AlH2I adsorbed on Al/Cu-terminated θ-CuAl2(101)
functional: rev-vdW-DF2
zero-point energy change on adsorption: 0.05 eV
net Bader charge on the adsorbate: -0.47 e
work function change on adsorption (one adsorbate per 1.41 nm²): 0.35 eV
highest harmonic wavenumber of the adsorbate: 1452 cm-1